DFT results

ordered Sr₀.₅Ca₂.₅Sn₅ (space group Amm2, No. 38)
functional: SevenNet-0 (machine-learned potential)
shear sound speed (polycrystalline): 1.019 km/s
Debye temperature derived from elastic moduli: 111.7 K

UO₂F₂ (space group R3̄m, No. 166), nanosheet, 1 monolayer
functional: r2SCAN meta-GGA
directional harmonic mean hole mass ⟨1/mh*⟩⁻¹: 4.205 m0

Mg₄Pd₂Ag₃ (space group P3̄m1, No. 164), cadmium replacing magnesium (next to 7 Ag, 4 Mg and 3 Pd), 1-in-16 replacement
functional: DFT (PBEsol)
D(E) averaged from about 0.4 eV below to about 0.4 eV above EF: 0.343 states/eV per atom

Na₂Tl₃Br₅(100) surface (space group C2/m, No. 12), film thickness 12.7 Å
functional: r2SCAN+SOC
IP: 6.04 eV

RbGdO2 (space group R-3m)
functional: PBEsol+SOC
largest local spin magnetic moment μ_spin: 6.730 μB
max. abs. orbital moment on a single atom: 0.020 μB

V₆Zn₂N (space group P4/mmm, No. 123)
functional: r2SCAN meta-GGA
unit-cell edge length a: 4.001 Å
lattice parameter c: 6.989 Å
volumetric mass density: 6.686 g/cc
nearest-neighbor distance averaged over all atoms: 2.248 Å
avg. distance from Zn to its 12 NNs: 2.716 Å

A15 V₃Pd, silver replacing palladium, 1-in-8 replacement
functional: HSE06 hybrid DFT
remark: doubtful: it includes the strain energy of another functional's geometry
substitution energy E_sub: 2.13 eV

La₂ScAlO₆ (space group R3, No. 146), neutral native lanthanum interstitial, supercell of 30 atoms
functional: HSE06 hybrid DFT
theoretical largest Eg near the Fermi energy: 2.228 eV
theoretical energy gap between occupied and unoccupied states: 0.000 eV

CaY₂Au₃ (space group P4/mmm, No. 123), platinum replacing gold (14-fold site), 1-in-12 replacement
functional: PET-OMat-S (machine-learned potential)
substitution energy E_sub: -0.61 eV

Ga₃NP₂(100) surface (space group I4̄m2, No. 119), film thickness 3.6 Å
functional: DFT (PBEsol)
absorbed-to-incident intensity ratio I_abs/I0 at 589 nm (free-standing film): 1.086 %
absorbed-to-incident intensity ratio I_abs/I0 at 193 nm (free-standing film): 9.893 %

Ti2RhPtGa2 (space group P-6m2), neutral Ti vacancy, 36-atom cell
functional: r2SCAN meta-GGA
average outward relaxation of the first-neighbor shell around the defect: -0.039 Å
largest displacement magnitude among host-lattice atoms: 0.200 Å

In₂STe₂ (space group Fdd2, No. 43), neutral tellurium vacancy, supercell of 30 atoms
functional: r2SCAN meta-GGA
theoretical largest Eg near the Fermi energy: 1.086 eV
theoretical energy gap between occupied and unoccupied states: 1.086 eV